{"compound": "As2Se3 (amorphous)", "system": "one triplet O2 molecule, min.-energy site, 1 cell, d(center–nearest atom) = 2.81 Å in pristine glass, min. contact d(O···Se) = 3.37 Å", "method": "r²SCAN+rVV10", "remark": "not checked against measurements; a learned potential made the glass; the search can miss sites where the gas takes an electron or reacts", "solution energy (from the free gas, negative if bound) [eV]": -0.21, "zero-point correction to the solution energy [eV]": 0.01}
{"compound": "wurtzite gallium nitride", "space_group": "P6_3mc", "system": "complex formed by a phosphorus-for-nitrogen substitution and an interstitial beryllium atom (P_N–Be_i), charge state +2, Cs symmetry", "method": "HSE06 at r²SCAN's lattice", "mean distance from Be to 3 N neighbours (for the defect's Be) [Å]": 1.700}
{"compound": "surface reaction AlH(CH3)2(a) → AlH(CH3)(a) + CH3(a) on Al-terminated Al3Ta(110) with Br preadsorbed at 7.2 atoms nm⁻²", "system": "cell cross-section 1.4 nm^2", "method": "harmonic transition-state theory on rev-vdW-DF2", "remark": "this method missed its lab check on clean surfaces' barriers; the layer has a lower arrangement that the search missed; the surface itself rearranges; counts from the reactant's rearranged layer; the top may be too high, as its layer is in a higher form than the reactant's; may include a further rebuilding of the surface; any barrier to entering the layer is left out", "log10 of the reaction probability per collision from the gas (300 °C, if the layer doesn't block it)": -2.3}
{"compound": "dissociation of adsorbed CH2CHNCCH2 into adsorbed CH2CNCCH2 and H on the Co/Si-terminated CoSi2(110) surface", "method": "optB88-vdW//rev-vdW-DF2", "remark": "the same calculation in rev-vdW-DF2 missed its lab check; the surface itself rearranges", "activation barrier from the adsorbed reactant [eV]": 0.96}
{"compound": "amorphous Ga-Zn oxide (Ga:Zn = 1:2)", "system": "O atom (bonded to 3 Zn at 1.84 to 1.87 Å), defect-free, quenched sample 3", "method": "LAK on r²SCAN geometries", "remark": "such values missed their lab check; a learned potential made the glass", "quadrupole coupling C_Q of ¹⁷O [MHz]": 4.44}
{"compound": "Zn vacancy near the interface of amorphous Al2O3 on ZnO(11-20)", "system": "depth in ZnO = 2.3 Å, relative to interface 1", "method": "HSE06", "remark": "one site in one model; the defect moves or rebonds away from this site; this method missed its lab check", "transition level above valence band of ZnO (+2/+1) [eV]": 0.66}
{"compound": "InN (0001) face covered with adsorbed hydrogen", "system": "reaction NH3(g) + H* → NH2* + H2(g) (exchange with a surface group; the molecule's H atom bonds to the surface group's H atom, and the rest of the molecule stays on the surface) at a surface In atom, 0.75 ML H coverage, 1.30 nm² surface cell", "method": "rev-vdW-DF2//r²SCAN+rVV10", "remark": "not checked against measurements", "adsorption energy before reaction (negative if bound) [eV]": -1.43, "reaction energy (from the separated reactants to the separated products) [eV]": -0.46, "reaction energy (from the separated reactants to the adsorbed products, before desorption) [eV]": -0.50, "desorption energy of the gaseous product [eV]": 0.04}
{"compound": "amorphous In-Ga-Zn-O (In:Ga:Zn = 2:1:1)", "system": "In atom (bonded to 6 O; 3.78 Å from the defect) at an O vacancy with one H 2.9 Å away (charge -1; as H on metal; the missing O was bonded to 2 In, 1 Ga and 1 Zn; the metals nearest to the vacant site are Ga at 1.6 Å, In at 1.9 Å, Zn at 2.3 Å, In at 2.3 Å and Zn at 3.0 Å)", "method": "LAK on r²SCAN geometries", "remark": "such values missed their lab check, which had only other elements; a learned potential made the glass; it may ionize in a larger cell; metals trap two of the electrons, and in HSE06 such forms are almost never as stable as charge +1", "quadrupole coupling C_Q of ¹¹⁵In [MHz]": -218}
{"compound": "AlN(0001) with three of every four top Al atoms bonded to OH and the fourth to H2O", "system": "recoil ejection of N from the surface, N sitting 2.87 Å below the top atom, 4-fold coordinated to substrate Al, one run after a 16.32 eV kick straight out along the normal, lateral cell area 1.00 nm², 0 K", "method": "r²SCAN molecular dynamics", "kinetic energy of the N along the normal (at 41.99 fs) [eV]": 1.92, "kinetic energy of the N along the normal (at 52.49 fs) [eV]": 1.69, "kinetic energy of the N along the normal (at 62.86 fs) [eV]": 1.57, "kinetic energy of the N along the normal (at 74.76 fs) [eV]": 1.49, "kinetic energy of the N along the normal (at 85.64 fs) [eV]": 1.46}
{"compound": "amorphous InGaZnO4", "system": "In atom (bonded to 5 O; 2.74 Å from the defect) at an O vacancy holding one H (charge -1; as H on metal; the missing O was bonded to 1 Ga and 3 Zn; nearest metals Zn at 1.6 Å, Zn at 1.8 Å, Ga at 1.9 Å, Zn at 2.0 Å and In at 3.4 Å)", "method": "LAK on r²SCAN geometries", "remark": "such values missed their lab check, which had only other elements; a learned potential made the glass; metals trap two of the electrons, and in HSE06 such forms are almost never as stable as charge +1", "quadrupole coupling C_Q of ¹¹⁵In [MHz]": 217}
{"compound": "Si(100)-(2×1), with one F on each dimer atom", "system": "etch step (*Si)2SnF2 → the surface without it + SnF2(g) (SnF2 leaving; once the site has reacted with 1 F2; Sn in place of the reacting Si atom), 1.18 nm² cell", "method": "RPBE//r²SCAN+rVV10", "remark": "r2SCAN+rVV10 missed its lab check on barriers; a higher saddle may lie on the way; the product is barely a minimum; the saddle covers only a later part of the step; the saddle covers only part of the step; the saddle may be that of another motion", "reverse barrier (from the adsorbed products) [eV]": -0.01}
{"compound": "Mo(C6H6)(CO)3* → Mo(CO)3* + C6H6* on CO-precovered Mo(110) (9.1 CO/nm²)", "system": "cell cross-section 1.75 nm^2", "method": "RPBE//rev-vdW-DF2", "remark": "only an estimate, as no saddle converged; the clean surface's value is doubtful", "energy of the transition state less that on the clean surface, both relative to the gas [eV]": 6.59}
{"compound": "O-vacancy–H complex near the interface of SiO2 on Si0.25Ge0.75(001) at its own relaxed lattice constant", "system": "d_int = 0.0 Å (in a-SiO2, from interface #1)", "method": "HSE06", "remark": "one site in one model; not checked against measurements", "binding energy (positive if bound) relative to interstitial H 8.6 Å into the Si0.25Ge0.75 (Fermi level at the VBM of Si0.25Ge0.75) [eV]": 0.44, "binding energy (positive if bound) relative to interstitial H 8.6 Å into the Si0.25Ge0.75 (Fermi level at mid-gap of Si0.25Ge0.75) [eV]": 0.50, "binding energy (positive if bound) relative to interstitial H 8.6 Å into the Si0.25Ge0.75 (Fermi level at the CBM of Si0.25Ge0.75) [eV]": 0.50}
{"compound": "bare Pt(111)", "system": "W atom (in Cl4W; bonded to 4 Cl, and to 3 Pt of the surface) of the adsorbed product of the step WCl5 → WCl4* + Cl*, coverage 0.94 per nm²", "method": "PBEsol ΔSCF on r²SCAN+rVV10 geometries", "remark": "not checked against measurements; the program warned about the relaxation's electronic state; the product may have lower forms; less sure for a transition metal in a compound", "core-level W 4f7/2 binding-energy shift (relative to W bonded to 6 F in gaseous WF6, after adding the adsorbate-free surface's work function) [eV]": -6.44}
{"compound": "amorphous In-Zn oxide (In:Zn = 2:1)", "system": "O atom (neighbours In at 2.08 Å (which has 5 O), In at 2.09 Å (5 O), In at 2.13 Å (5 O); 2.63 Å from the defect) at an O vacancy holding one H (charge +1; as H on metal; the missing O was bonded to 3 In and 1 Zn; nearest metals In at 2.1 Å, In at 2.2 Å, In at 2.5 Å, Zn at 2.7 Å and In at 3.6 Å)", "method": "HSE06 on r²SCAN geometries", "remark": "such values missed their lab check; a learned potential made the glass; includes a lasting rearrangement of the glass", "quadrupole coupling C_Q of ¹⁷O [MHz]": 4.83, "field-gradient asymmetry η": 0.38}
{"compound": "tetragonal (P42/nmc) HfO2 with Y on 3.12% of the cation sites and P on 3.12% of the cation sites", "system": "stress-free, one quasi-random Hf30YPO64 cell", "method": "HSE06 on r²SCAN+rVV10 geometries", "remark": "not checked against measurements", "calculated band gap (counting any defect levels) [eV]": 6.25}
{"compound": "aqueous species TeO(C2H3O2)2(OH)3⁻", "system": "octahedral, singlet, ligand bound by 2 carboxyl O; ligand, in any protonation state: acetate", "method": "ωB97M-V/SMD//B3LYP-D4 with no outer waters", "HOMO energy [eV]": -10.531, "LUMO energy (may be a diffuse state) [eV]": -0.546, "continuum solvation energy [kJ/mol]": -287.0, "dipole moment (about the center of mass) [D]": 12.67}
{"compound": "monoclinic hafnium oxide", "space_group": "P2_1/c", "system": "complex formed by a carbon-for-oxygen substitution and a magnesium-for-hafnium substitution (CO–MgHf), charge -1, spin 1/2, on the O site with 3 Hf at a mean 2.08 Å, about C1 symmetry, nucleus: Hf with 6 O at 2.08 to 2.31 Å and 1 C at 2.21 Å, 2.21 Å from the atom with the most spin", "method": "HSE06", "remark": "this charge is never the stable one; the isotropic part lacks core polarization", "isotropic ¹⁷⁷Hf hyperfine coupling a [MHz]": 18.2, "axial ¹⁷⁷Hf hyperfine coupling b (A∥ = a + 2b) [MHz]": 1.86}
{"compound": "corundum (alumina)", "system": "interstitial copper atom (Cu_i), M_tot = 0 μ_B at q = +1, M_tot = 1 μ_B at q = 0", "method": "r²SCAN", "remark": "one charge is never the lowest (negative U)", "mass-weighted displacement ΔQ between the charge states (+1/0) [amu^½ Å]": 4.51, "largest displacement of an atom between the charge states (+1/0) [Å]": 0.46}
{"compound": "amorphous Ta2O5 with an areal OH density of 4.7 groups/nm²", "system": "reaction O-H* + O-AlEt2* → (O)2AlEt* + C2H6 (later ligand exchange; following O-H* + AlEt3 → O-AlEt2* + C2H6; the grafted Al is bonded to one O and one OH of the surface), periodic surface cell, 1.27 nm²", "method": "transition-state theory on rev-vdW-DF2//r²SCAN+rVV10", "remark": "r2SCAN+rVV10 missed its lab check on barriers; one patch of a glass that a learned potential made", "log10 of the rate constant of crossing the barrier in s⁻¹ (100 °C)": 1.0, "log10 of the rate constant of crossing the barrier in s⁻¹ (200 °C)": 3.4, "log10 of the rate constant of crossing the barrier in s⁻¹ (300 °C)": 5.0, "log10 of the rate constant of crossing the barrier in s⁻¹ (400 °C)": 6.2}
{"compound": "F/Ti5Si3(0001) (Si–Ti-terminated surface)", "system": "most favorable site, 2.1 F atoms nm⁻²", "method": "RPBE on rescaled rev-vdW-DF2 geometries", "remark": "the same calculation in rev-vdW-DF2 missed its lab check on pure metals; not fully relaxed", "adsorption energy (F taken from gaseous HF minus ½ H2, negative if exothermic) [eV]": -2.22}
{"compound": "rhombohedral BaTiO3", "space_group": "R3m", "system": "Er on Ba's site", "method": "HSE06", "remark": "the host's gap is unsure; this method missed its lab check; 4f levels left out", "transition level above valence band (+1/0) [eV]": 3.58, "transition level below conduction band (+1/0) [eV]": 0.58}
{"compound": "amorphous In-Ga-Zn oxide (In:Ga:Zn = 5:1:3)", "system": "Zn atom (bonded to 4 O; 2.42 Å from the defect) at interstitial H (charge -1; as a hydroxyl; nearest metals Ga at 2.3 Å, Zn at 2.4 Å, In at 2.7 Å, Zn at 2.8 Å and In at 2.9 Å)", "method": "r²SCAN", "remark": "such values missed their lab check; a learned potential made the glass; it may ionize in a larger cell; metals trap two of the electrons, and in HSE06 such forms are almost never as stable as charge +1; includes a lasting rearrangement of the glass", "quadrupole coupling C_Q of ⁶⁷Zn [MHz]": 24.0, "field-gradient asymmetry η": 0.78}
{"compound": "Sn-doped Σ3 (112)[1-10] symmetric tilt grain boundary of fcc Rh", "system": "number of solute atoms per unit GB area = 1.41 nm⁻²", "method": "r²SCAN", "remark": "this method missed its lab check", "segregation energy from its most stable site in bulk Rh (negative if bound) (most stable site) [eV]": -0.31}
{"compound": "Sn at the Σ7 (321)[-111] symmetric tilt grain boundary in fcc Ir", "system": "substituting for Ir, 1.21 solute atoms per nm²", "method": "PBEsol + Landauer transport", "remark": "the same calculation in r2SCAN missed its lab check on pure metals' clean boundaries; may not be converged", "specific resistance added to the clean boundary's [fΩ m²]": 0.004, "specific resistance [fΩ m²]": 0.728, "mean electron reflection probability [%]": 59.5, "Landauer conductance per area [×10¹⁵ S/m²]": 0.8178}
{"compound": "hydroxylated hexagonal La2O3(0001) with a surface OH concentration of 10.0 × 10¹⁴ cm⁻²", "system": "reaction O-H* + O-Ti(NMe2)3* → (O)2Ti(NMe2)2* + HNMe2 (later ligand exchange; following O-H* + Ti(NMe2)4 → O-Ti(NMe2)3* + HNMe2; the grafted Ti is bonded to one O and one OH of the surface), periodic surface cell, 1.20 nm²", "method": "transition-state theory on ωB97M-V//r²SCAN+rVV10", "remark": "r2SCAN+rVV10 missed its lab check on barriers", "log10 of the rate constant of crossing the barrier in s⁻¹ (100 °C)": 9.6, "log10 of the rate constant of crossing the barrier in s⁻¹ (200 °C)": 10.3, "log10 of the rate constant of crossing the barrier in s⁻¹ (300 °C)": 10.7, "log10 of the rate constant of crossing the barrier in s⁻¹ (400 °C)": 11.1}
{"compound": "4H-SiC", "space_group": "P63mc", "system": "Sc on Si's site next to interstitial O, 4H polytype, charge -3, Cs symmetry, atom: the defect's O, with 3 Si and 1 Sc as neighbours", "method": "r²SCAN", "single-atom (Einstein) wavenumber (stiffest axis, with all other atoms held) [cm-1]": 671, "single-atom (Einstein) wavenumber (middle axis, with all other atoms held) [cm-1]": 636, "single-atom (Einstein) wavenumber (softest axis, with all other atoms held) [cm-1]": 613}
{"compound": "clean In0.5Ga0.5As(110)", "system": "N atom (in F2N; bonded to 2 F, and to As of the surface) of reacted NF3 (split into F2N (on As) and F (on Ga and In)), adsorbed at an areal density of 0.69/nm²", "method": "PBEsol ΔSCF on r²SCAN+rVV10 geometries", "remark": "its lab check passed, but had no case like this; the alloy is an ordered stand-in; other products may be lower; less sure, as electrons probably drifted into a level that the hole pulls down", "core-level N 1s binding energy (from the vacuum level of the adsorbate-free surface, calibrated to one measured line) [eV]": 406.62}
{"compound": "periclase (magnesium oxide)", "system": "mercury-for-magnesium substitution (HgMg), charge +1, spin 1/2, about D4h symmetry, nucleus: O with 5 Mg at 1.99 to 2.12 Å and 1 Hg at 2.29 Å, 2.29 Å from the atom with the most spin, mean of 2 alike", "method": "PBEsol on HSE06 geometries", "isotropic ¹⁷O hyperfine coupling a [MHz]": 5.14, "axial ¹⁷O hyperfine coupling b (A∥ = a + 2b) [MHz]": 0.95, "quadrupole coupling eQVzz/h of ¹⁷O [MHz]": -1.17, "net spin on the atom (in its Voronoi cell) [electrons]": -0.009}
{"compound": "hydrolytic cleavage of the silicon–germanium bond of the SiGe model compound SiH(OH)2-GeH3 by H3O⁺ in aqueous acid", "system": "microsolvated by 3 additional H2O, c(etchant) = 1 mol/L, direct path without an adduct", "method": "PBE0-D3(BJ)/SMD//B3LYP-D4", "remark": "this method missed its lab check; the change with temperature is unreliable; probably too high, as the hydronium must stay beside the bond; ωB97M-V's barriers for Ge and SiGe are far above those from measured etch rates", "log10 of the Eyring rate per bond in s⁻¹ (80 °C, 1 mol/L of etchant)": -6.7, "log10 of the Eyring rate per bond in s⁻¹ (160 °C, 1 mol/L of etchant)": -4.9}
{"compound": "gas-phase dissociative electron attachment e⁻ + TaCl3(OiPr)2 → TaCl2(OiPr)2⁻ + Cl", "method": "ωB97M-V//ωB97X-D3(BJ)", "remark": "not checked against measurements", "thermochemical threshold energy at 0 K [eV]": 2.84}
{"compound": "entrance-channel complex for gas-phase formation of Ta(GeH2Cl)(CH3)3Cl from Ta(CH3)3Cl2 and GeH2 by insertion", "system": "spin singlet", "method": "r²SCAN-D4//ωB97X-D3(BJ)", "remark": "not checked against measurements", "enthalpy at 298 K relative to the separated reactants [kJ/mol]": -115.3}